Computed values

We ran rVV10 on HfVTe4 (P-3m1) (2 + 2 superlattice) and found that its C13 is 17.78 GPa, its C33 is 49.12 GPa, its C44 is 15.51 GPa, its largest atomic spin magnetic moment is 1.520 Bohr magnetons and its Poisson's ratio from the Hill-averaged bulk and shear moduli is 0.303.
When Mn2FeAl (P4/mmm) is calculated with GGA-PBEsol, the C13 is 164.2 GPa, the C33 is 210.9 GPa, the C44 is 180.4 GPa, the maximum phonon frequency at Γ (simulation cell) is 409.3 1/cm, the largest atomic spin magnetic moment is 1.825 Bohr magnetons and the Poisson's ratio from the Hill-averaged bulk and shear moduli is 0.276.
We ran r²SCAN on MoFePt2 (P4/mmm, tetragonal) and found that its C13 is 169.6 GPa, its C33 is 387.2 GPa, its C44 is 134.5 GPa, its maximum phonon frequency at Γ (simulation cell) is 252.5 1/cm, its largest atomic spin magnetic moment is 3.291 Bohr magnetons and its orbital part of the moment on the most strongly magnetic element is 0.059 Bohr magnetons.
We ran DFT-LDA on Ti4Fe3Ir (P4/mmm, tetragonal) and found that its C13 is 185.1 GPa, its C33 is 333.4 GPa, its C44 is 70.30 GPa, its largest atomic spin magnetic moment is 0.157 Bohr magnetons, its Poisson's ratio from the Hill-averaged bulk and shear moduli is 0.345 and its isotropic aggregate VP is 6.113 km s⁻¹.